We ran DFT-r2SCAN on a Ga atom (bonded to 4 O; to 5 O without the defect; 2.24 Å from the defect) at an O vacancy (charge +2; the missing O was bonded to 3 In and 1 Ga; nearest metals In at 2.2 Å, Ga at 2.2 Å, In at 2.4 Å, In at 2.9 Å and Zn at 3.5 Å) in glassy InGaZnO4 (remark: not checked against measurements; a learned potential made the glass; without the cell's charged background, about 0.2 eV higher per unit of positive charge; with the core hole its sign may differ) and found that its Ga 1s binding energy shift in the initial-state approximation, relative to the Ga mean in the pristine film is -0.15 eV and its initial-state contribution to the Ga 1s binding energy shift, referenced to the same atom with no defect present is 0.17 eV.